Calculated properties

r²SCAN+rVV10 gives tetragonal Y5SnSe4 (I4/m, tetragonal) a C11 of 171 GPa, a C12 of 41.8 GPa, a C13 of 20.9 GPa, a C33 of 193 GPa, a C44 of 26.9 GPa and a C66 of 47.2 GPa.
r²SCAN+U+rVV10 predicts that monoclinic CrO(AsO4) (P2_1/c, monoclinic) has a C44 of 50.7 GPa, a C55 of 50.6 GPa, a C66 of 46.1 GPa, a C15 of -14.8 GPa, a C25 of -1.4 GPa and a C35 of 8.1 GPa.
r2SCAN meta-GGA gives rhombohedral Mg2Au4ZnGe (R-3m, rhombohedral) (remark: elastically unstable) a C11 of 139 GPa, a C12 of 94.0 GPa, a C13 of 73.4 GPa, a C33 of 137 GPa, a C44 of 10.1 GPa and a C14 of -18.6 GPa.
r2SCAN meta-GGA predicts that tetragonal Cu2SeS (P-4m2, tetragonal) has a C11 of 110 GPa, a C12 of 64.4 GPa, a C13 of 79.5 GPa, a C33 of 97.3 GPa, a C44 of 23.8 GPa and a C66 of 7.7 GPa.
r²SCAN+rVV10 gives orthorhombic Ba2MgAs2 (Ibam, orthorhombic) a C44 of 15.1 GPa, a C55 of 20.7 GPa and a C66 of 17.8 GPa.
r2SCAN meta-GGA predicts that monoclinic CsIn5S8 (C2/m, monoclinic) has a C46 of -2.9 GPa.
r2SCAN meta-GGA predicts that monoclinic La3AgAl (C2/m, monoclinic) has a C46 of 3.1 GPa.
r2SCAN meta-GGA predicts that monoclinic MgPtSi2 (P2_1/m, monoclinic) has a C46 of 2.5 GPa.
r2SCAN meta-GGA predicts that orthorhombic La2RhCuGe4 (Amm2, orthorhombic) has a C11 of 141 GPa, a C12 of 70.8 GPa, a C13 of 79.9 GPa, a C22 of 135 GPa, a C23 of 65.8 GPa and a C33 of 166 GPa.
r2SCAN meta-GGA predicts that monoclinic Ca3La2Ir2 (C2/m, monoclinic) has a C11 of 50.3 GPa, a C12 of 28.2 GPa, a C13 of 17.1 GPa, a C22 of 82.4 GPa, a C23 of 28.5 GPa and a C33 of 61.3 GPa.
r2SCAN meta-GGA predicts that YCu3Al2 (Cmmm) has a C11 of 202 GPa, a C12 of 72.0 GPa, a C13 of 57.7 GPa, a C22 of 183 GPa, a C23 of 77.8 GPa and a C33 of 231 GPa.
r2SCAN meta-GGA gives orthorhombic Y5Co2Sb (Fmmm, orthorhombic) a C44 of 43.4 GPa, a C55 of 41.4 GPa and a C66 of 26.3 GPa.
r²SCAN+rVV10 predicts that orthorhombic SrTeS3 (P2_12_12_1, orthorhombic) has a C44 of 27.3 GPa, a C55 of 23.0 GPa and a C66 of 26.8 GPa.
r2SCAN meta-GGA predicts that triclinic BaCoS2 (P-1, triclinic) has a C24 of 0.9 GPa, a C25 of -0.2 GPa, a C26 of 0.1 GPa, a C34 of 0.5 GPa, a C35 of -0.1 GPa and a C36 of -0.2 GPa.
r2SCAN meta-GGA predicts that MgIn3Ga (P-1) has a C11 of 70.8 GPa, a C12 of 38.8 GPa, a C13 of 28.4 GPa, a C22 of 71.8 GPa, a C23 of 38.0 GPa and a C33 of 53.1 GPa.
r2SCAN meta-GGA predicts that CaV2Ir2 (I4/mmm) has a C11 of 221 GPa, a C12 of 100 GPa, a C13 of 112 GPa, a C33 of 230 GPa, a C44 of 53.4 GPa and a C66 of 56.5 GPa.
r2SCAN meta-GGA predicts that orthorhombic Eu2Si (Pnma, orthorhombic) has a C11 of 30.9 GPa, a C12 of 29.3 GPa, a C13 of 25.7 GPa, a C22 of 55.0 GPa, a C23 of 29.7 GPa and a C33 of 68.2 GPa.
r²SCAN+U gives Ca2Ni2O5 (Pbam) a C44 of 58.3 GPa, a C55 of 75.2 GPa and a C66 of 81.3 GPa.
r2SCAN meta-GGA predicts that Y6BS5 (C2/m) has a C11 of 169 GPa, a C12 of 46.3 GPa, a C13 of 62.1 GPa, a C22 of 169 GPa, a C23 of 61.5 GPa and a C33 of 151 GPa.
r²SCAN+rVV10 gives triclinic C18H18AuN6NaO2S6 (P-1, triclinic) a C44 of 9.6 GPa, a C55 of 8.4 GPa, a C66 of 4.1 GPa, a C14 of -2.3 GPa, a C15 of 1.3 GPa and a C16 of -0.9 GPa.
r2SCAN meta-GGA predicts that Y3Ni2Si4 (C2/m) has a C46 of 0.9 GPa.
r2SCAN meta-GGA predicts that Y2MnIr3P4 (P-4m2) has a C11 of 218 GPa, a C12 of 135 GPa, a C13 of 127 GPa, a C33 of 251 GPa, a C44 of 65.5 GPa and a C66 of 47.9 GPa.
r²SCAN+rVV10 gives triclinic C12H10N2S2Sn (P-1, triclinic) a C11 of 23.6 GPa, a C12 of 8.1 GPa, a C13 of 6.3 GPa, a C22 of 27.6 GPa, a C23 of 7.0 GPa and a C33 of 16.0 GPa.
r²SCAN+rVV10 gives C7H11NO4S (P-1) a C44 of 5.3 GPa, a C55 of 9.5 GPa, a C66 of 7.8 GPa, a C14 of -0.1 GPa, a C15 of -1.9 GPa and a C16 of 0.0 GPa.